LAK run on tetragonal BaO3Ti (space group P4mm) (remark: doubtful) finished: hole conductivity effective mass (directional harmonic mean) = 1.248 mₑ
PW91 run on In2AlP3 (space group I-4m2) finished: hole conductivity effective mass (directional harmonic mean) = 0.199 mₑ
TASK run on Hf2Se8TiZr (space group I-42m) finished: hole conductivity effective mass (directional harmonic mean) = 0.469 mₑ
DFT (PBE) run on t-O2Zr, (110)-plane biaxial strain: -3.6% (remark: doubtful) finished: hole conductivity effective mass (directional harmonic mean) = 1.072 mₑ
DFT (r2SCAN) run on AsO4Sb (space group Pnna) (remark: doubtful) finished: hole conductivity effective mass (directional harmonic mean) = 1.759 mₑ
DFT (PBEsol) run on ScAl5N6 (space group C2/m), +2% uniaxial strain along [010], other dimensions held finished: hole conductivity effective mass (directional harmonic mean) = 0.565 mₑ, strain energy per atom = 5.659 meV per atom, σ (uniaxial, tension positive) = 10.22 GPa
DFT (PBE) run on BaHf2O6Sr (space group P4/mmm), (001)-plane biaxial strain: -0.8% (remark: doubtful) finished: hole conductivity effective mass (directional harmonic mean) = 1.278 mₑ
DFT (PBEsol) run on Hf2ZrTiO8 (space group Cm), -2% biaxial strain in the (010) plane finished: hole conductivity effective mass (directional harmonic mean) = 2.549 mₑ, strain energy per atom = 12.54 meV per atom, avg. in-plane stress (+ = tension) = -7.603 GPa